HgTe4 [P3121], temperature: 300, bands: hse06, carriers: electrons, doping: 19 by AMSET without the carriers' screening of phonons (r2SCAN's bands fitted to HSE06's, with spin-orbit coupling) => Seebeck coefficient with 10¹⁹ electrons per cm³ at 300 K by AMSET -245 μV/K, peak power factor with electrons at 300 K by AMSET 19.9 μW/(cm K²), peak power factor with electrons at 300 K by AMSET along the best axis 32.7 μW/(cm K²), ratio of the best axis's peak power factor with electrons at 300 K by AMSET to the worst axis's at that doping 2.1, peak figure of merit with electrons at 300 K for an assumed lattice 0.25